Computed values

## second intermediate in the aqueous cleavage of the Sc-O bond of Sc(OH)2(H2O)-OSi(OH)3 (a cluster model of a silicate of Sc) by F⁻, 3 further explicit waters, etchant at 1 mol/L, a path on which the metal first binds the new group; at this point: with the bond whole and a new group other than water on the metal
B3LYP-D4/C-PCM results
Sc-O distance (bond to the leaving group): 2.367 Å
Sc-F distance (new bond): 1.945 Å
angle between the new bond and the bond to the leaving group: 174 degrees

## transition state of the gas-phase ligand exchange Sc(acac)3 + BH3 → ScH(acac)2 + BH2OC(CH3)(CHC(CH3)(O)), singlet path, step 2 of 2; acac: acetylacetonate
ωB97X-D3(BJ) results
Sc-O distance (bond that the reaction breaks): 2.31 Å
Sc-O Mayer bond order (bond that the reaction breaks): 0.18
B-H distance (bond that the reaction breaks): 1.97 Å
B-H Mayer bond order (bond that the reaction breaks): 0.26
Sc-H distance (bond that the reaction forms): 1.87 Å
Sc-H Mayer bond order (bond that the reaction forms): 0.72